First-principles data

compound & system & method & remark & net Bader charge on the reacting In atom at the saddle point [e] \\
\hline
In$_{0.5}$Ga$_{0.5}$As(110) at zero adsorbate coverage & etch step (*As)2(*AsBr)InBr → the surface without it + InBr(g) (InBr leaving; once the site has reacted with 1 Br2), simulation cell with a 1.46 nm² cross-section parallel to the surface & r2SCAN+rVV10 & it's only for a move to another site; the alloy is an ordered stand-in; the saddle may be that of another motion & 0.75 \\